Calculated properties

Q: What does DFT-r2SCAN give for a neutral Na vacancy (site 1 of 2) in KNa2YCl6 (space group R3) (30-atom cell)?
A: The mean outward shift of the defect site's first shell of neighbours is 0.051 Å and the largest shift of a host atom is 1.571 Å.

Q: What does DFT-PBEsol give for ScTi2PtN(100) (space group No. 140) (slab thickness = 8.5 Å)?
A: The density of states within about 0.2 eV of the Fermi level is 0.722 states/eV per atom.

Task: estimate the rVV10 result for TiMnTe4 (space group No. 164).
Answer: density of states within about 0.4 eV of the Fermi level 0.661 states/eV per atom, spin polarisation near the Fermi level -10.58 % and largest spin moment on one atom 3.001 μB

Task: estimate the DFT-HSE06 result for Cs2PbTe2 (space group No. 15).
Answer: calculated widest gap near the Fermi level 2.175 eV and calculated gap between filled and empty levels 2.175 eV

Task: estimate the DFT-HSE06 result for the (010) surface of ScBiS2 (space group C2/c) (3.6 Å film) (remark: doubtful: it includes the strain energy of another functional's geometry).
Answer: surface energy 0.5 J/m2

Task: estimate the DFT (LDA) result for P substituting for As (site 2 of 4) in Al3B3As4Sb2 (space group P3m1) (1 in 12) (remark: doubtful: it includes the strain energy of another functional's geometry).
Answer: substitution energy 0.0 eV

Q: What does MACE-MPA-0 (machine-learned potential) give for Ba2AgO3 (space group Immm)?
A: The shear modulus (Hill average) is 34.47 GPa, the Young's modulus (Hill average) is 89.42 GPa and the Poisson's ratio (Hill average) is 0.297.

Task: estimate the HSEsol result for InSnCrF6 (space group No. 143).
Answer: largest spin moment on one atom 2.871 μB

Task: estimate the r2SCAN+rVV10 result for ZrWO4(110) (space group No. 141) (slab thickness = 7.0 Å).
Answer: density of states within about 0.2 eV of the Fermi level 0.418 states/eV per atom

Task: estimate the DFT-PBEsol result for Ni on the Zn site (site 1 of 4) in CdZn7O8 (space group No. 38) (1 of 14 replaced).
Answer: calculated gap between filled and empty levels 0.000 eV

Task: estimate the DFT-r2SCAN result for V7Pd (space group No. 229).
Answer: volume 13 Å³/atom

Q: What does WC give for Pd2AgSb(110) (space group No. 225) (slab thickness = 11.4 Å)?
A: The density of states within about 0.2 eV of the Fermi level is 0.522 states/eV per atom.

Q: What does DFT-r2SCAN give for Bi on the Sn site in Mg3RuPd2Sn3 (space group No. 189) (1 of 9 replaced)?
A: The substitution energy is 0.5 eV.

Task: estimate the SG4 result for Pb on the Sb site in Sc2Ti2BiSb (space group No. 107) (1 of 5 replaced).
Answer: density of states within about 0.4 eV of the Fermi level 1.129 states/eV per atom

Task: estimate the optPBE-vdW result for a (001)-oriented film of Sc5Bi4Se (around 15 Å in thickness, indices relative to the ordered structure's axes, outermost Bi exchanged for As).
Answer: calculated band gap 0.0 eV

Task: estimate the PBEsol+DMFT result for RbMnI3 (space group No. 2).
Answer: largest lasting moment of a d shell in the paramagnet 4.815 μB and largest instantaneous moment of a d shell 4.833 μB

Task: estimate the MACE-MPA-0 (machine-learned potential) result for neutral Ta on the Bi site in rhombohedral double perovskite Ba2BiTaO6 (relative to the pure elements, supercell of 40 atoms).
Answer: formation energy -2.8 eV

Task: estimate the DFT-PBEsol result for NaLi2CrO4(100) (space group No. 121) (slab thickness = 5.0 Å).
Answer: magnetic moment 0.1 μB/atom

Task: estimate the DFT-HSE06 result for HfTiGe4(110) (space group No. 12) (slab thickness = 8.9 Å) (remark: doubtful: it includes the strain energy of another functional's geometry).
Answer: surface energy 1.2 J/m2

Q: What does DFT (LDA) give for the (100) surface of HfZrZn4 (space group Immm) (8.5 Å film)?
A: The density of states within about 0.2 eV of the Fermi level is 1.123 states/eV per atom.

Task: estimate the SCAN+rVV10 result for diplatinum silicide (Pt2Si) (space group No. 157).
Answer: density of states within about 0.4 eV of the Fermi level 0.176 states/eV per atom

Q: What does DFT (LDA) give for Ge2STe (space group No. 26)?
A: The calculated band gap is 0.8 eV.

Q: What does DFT-HSE06 give for ScMoO4F(110) (space group No. 12) (slab thickness = 10.5 Å)?
A: The ionization potential is 9.8 eV.

Task: estimate the DFT-PBEsol result for the (11-20) surface of Sc6ReO12 (space group R-3) (9.2 Å film).
Answer: calculated band gap 0.2 eV

Task: estimate the rev-vdW-DF2 result for Pd7Cu4Ga(10-10) (space group No. 164) (slab thickness = 3.7 Å) (remark: doubtful: it includes the strain energy of another functional's geometry).
Answer: surface energy 1.8 J/m2

Task: estimate the DFT-r2SCAN result for a neutral Mn-on-Cu antisite in CuMn2Se4 (space group Fd-3m) (28-atom cell, from the pure elements).
Answer: formation energy -0.9 eV

Task: estimate the HSE03 result for LuWO4(010) (space group No. 13) (slab thickness = 5.5 Å).
Answer: density of states within about 0.2 eV of the Fermi level 0.508 states/eV per atom

Task: estimate the DFT (LDA) result for L12 ytterbium trialuminide.
Answer: density of states within about 0.2 eV of the Fermi level 0.280 states/eV per atom and mean Fermi velocity 9.700 10⁵ m/s

Task: estimate the DFT-r2SCAN result for the (001) surface of LaAuS2 (space group Pmma) (11.5 Å film).
Answer: ionization potential 4.6 eV

Task: estimate the HLE16 result for YInSe3(100) (space group No. 11) (slab thickness = 13.9 Å).
Answer: ionization potential 6.9 eV

Task: estimate the PET-OMAD-S (machine-learned potential) result for Sb4As2TeS3 (space group No. 8) (remark: doubtful: it includes the strain energy of another functional's geometry).
Answer: formation energy -0.1 eV/atom

Task: estimate the DFT-r2SCAN result for A15 V3Pt (space group Pm-3n).
Answer: density of states within about 0.4 eV of the Fermi level 1.153 states/eV per atom